Simulation summary

## TaWMoP3 (Pmm2, orthorhombic), neutral interstitial tantalum, 48-atom cell
GGA-PBEsol results
mean density of states in a window of roughly ±0.4 eV centred on EF: 0.430 states/eV per atom

## Tl3CdSb (P2_1/m, monoclinic)
HSE06 hybrid DFT results
mean density of states in a window of roughly ±0.4 eV centred on EF: 0.390 states/eV per atom
frequency of the highest optical mode at Γ in the computed cell: 85.92 cm^-1

## Cs2NaYbCl6 (Fm-3m, cubic), oxygen dopant on a chlorine site, 1 in 24
DFT-LDA results
mean density of states in a window of roughly ±0.4 eV centred on EF: 1.694 states/eV per atom

## YRuZn2 (I4/mmm), neutral Y-on-Zn antisite, 32-atom cell
r2SCAN meta-GGA results
mean density of states in a window of roughly ±0.4 eV centred on EF: 0.382 states/eV per atom

## MgPt5P (P4/mmm, tetragonal), carbon dopant on a phosphorus site, 1 in 4
DFT-LDA results
mean density of states in a window of roughly ±0.4 eV centred on EF: 0.484 states/eV per atom

## CaRhAl11 (P-1, triclinic)
r2SCAN meta-GGA results
mean density of states in a window of roughly ±0.4 eV centred on EF: 0.347 states/eV per atom

## LaPd6Bi (P4/mmm, tetragonal), silicon dopant on a bismuth site, 1 in 4
HSE06 hybrid DFT results
mean density of states in a window of roughly ±0.4 eV centred on EF: 0.275 states/eV per atom

## Sr2ZnGeN (P-1, triclinic), neutral vacancy on the zinc sublattice, 30-atom cell
vdW-DF-C09 results
mean density of states in a window of roughly ±0.4 eV centred on EF: 0.207 states/eV per atom

## Pd3In (Pm-3m)
optB88-vdW results
mean density of states in a window of roughly ±0.4 eV centred on EF: 0.733 states/eV per atom

## VTaO4 (I-4m2, tetragonal), neutral vacancy on the vanadium sublattice, 30-atom cell
r²SCAN+D3(BJ) results
mean density of states in a window of roughly ±0.4 eV centred on EF: 0.107 states/eV per atom
spin polarization near EF: 99.60 %
total spin magnetic moment of the cell: 5 μ_B
maximum local spin moment: 1.064 μ_B

## Y4PdGa12 (Im-3m, cubic), scandium dopant on an yttrium site, 12.5% Sc
DFT-LDA results
remark: doubtful
mean density of states in a window of roughly ±0.4 eV centred on EF: 0.262 states/eV per atom

## Ca6As3O2 (I4/mmm)
HSE06 hybrid DFT results
mean density of states in a window of roughly ±0.4 eV centred on EF: 0.443 states/eV per atom

## Mg3La3PdAu2 (P31m), neutral Au vacancy, 54-atom cell
rSCAN results
mean density of states in a window of roughly ±0.4 eV centred on EF: 0.826 states/eV per atom

## Mg3Ga (Pmmn, orthorhombic), neutral vacancy on the gallium sublattice, 32-atom cell
HSE06 hybrid DFT results
mean density of states in a window of roughly ±0.4 eV centred on EF: 0.329 states/eV per atom

## Zr2PtGa2 (P4/mbm, tetragonal), neutral vacancy on the platinum sublattice, 30-atom cell
r2SCAN meta-GGA results
mean density of states in a window of roughly ±0.4 eV centred on EF: 0.464 states/eV per atom

## ScMnCo2C (P2/m, monoclinic), neutral vacancy on the cobalt sublattice, 30-atom cell
GGA-PBEsol results
mean density of states in a window of roughly ±0.4 eV centred on EF: 0.805 states/eV per atom
spin polarization near EF: -37.86 %
total spin magnetic moment of the cell: 11.26 μ_B
maximum local spin moment: 1.315 μ_B

## MnFeB8 (P2/m)
GGA-PBEsol results
mean density of states in a window of roughly ±0.4 eV centred on EF: 0.263 states/eV per atom
spin polarization near EF: -4.83 %
G_VRH: 229.0 GPa
polycrystalline Young's modulus (Hill): 543.7 GPa
frequency of the highest optical mode at Γ in the computed cell: 961.5 cm^-1
maximum local spin moment: 0.501 μ_B

## Sr3Mg2Zn7 (C2/m, monoclinic)
r2SCAN meta-GGA results
mean density of states in a window of roughly ±0.4 eV centred on EF: 0.476 states/eV per atom

## magnetite (ferrosoferric oxide) (Fd-3m, cubic), silicon dopant on an oxygen site, 12.5% Si
vdW-DF-cx results
mean density of states in a window of roughly ±0.4 eV centred on EF: 0.903 states/eV per atom
spin polarization near EF: -68.71 %
total spin magnetic moment of the cell: 17.8 μ_B
maximum local spin moment: 3.765 μ_B

## ZrMoSi4C6 (Pmm2, orthorhombic), hafnium dopant on a zirconium site, 1 in 4
GGA-PBEsol results
mean density of states in a window of roughly ±0.4 eV centred on EF: 0.187 states/eV per atom

## CrNiGe (Cmcm, orthorhombic), neutral vacancy on the germanium sublattice, 24-atom cell
r2SCAN meta-GGA results
mean density of states in a window of roughly ±0.4 eV centred on EF: 0.392 states/eV per atom
total spin magnetic moment of the cell: 0.000 μ_B
maximum local spin moment: 3.319 μ_B

## Hf4Pd (I4/mmm, tetragonal)
SOGGA results
mean density of states in a window of roughly ±0.4 eV centred on EF: 0.998 states/eV per atom

## copper(II) oxide (P4_2/mmc, tetragonal)
GAM results
remark: doubtful: a missing or small moment may come from starting with too little spin, or none
mean density of states in a window of roughly ±0.4 eV centred on EF: 0.598 states/eV per atom

## CeNiB4 (I4/mmm), neutral Ni vacancy, 24-atom cell
r2SCAN meta-GGA results
mean density of states in a window of roughly ±0.4 eV centred on EF: 0.775 states/eV per atom